Computed values

[r2SCAN meta-GGA] Pd2Pt3Zn3 (Immm): g(EF) = 0.37 per eV per atom
[r2SCAN meta-GGA] Mn2RhSe4 (Cm): g(EF) = 0.32 per eV per atom